DFT results

r2SCAN run on EuGe2-type barium disilicide, -0.75% biaxial strain in the (11-20) plane finished: electron-phonon coupling constant λ = 0.353, electrons' mean free path at 300 K = 9.117 nm
HSE06 run on tetragonal CuMnAs [#129], -3% biaxial strain in the (001) plane, other dimensions held (remark: not the ground state; doubtful: it relaxed to a cell whose proportions differ from the given one's by over 8%) finished: magnetic moment = 1.60 μB/atom
r2SCAN run on monoclinic Cu2Al2SeSTe2 [#5], -1.5% uniaxial strain along [010] (remark: doubtful) finished: static dielectric constant = 9.6
HSE06 run on LuScSe2 [P4/mmm] finished: formation energy = -1.72 eV/atom
rVV10 run on trigonal ZrHf2S3Se3 [#156] finished: volume = 24.3 Å³/atom
r2SCAN run on rhombohedral ScPt2Ga4 [#166] finished: resistivity at 300 K = 16.6 μΩ cm
HSE06 run on triclinic CdAlGaSe3Te [#1], -1.5% biaxial strain in the (100) plane finished: calculated smallest direct gap = 2.544 eV
HSE06 run on CdPtAl5 [P4/mmm] finished: calculated band gap = 0.00 eV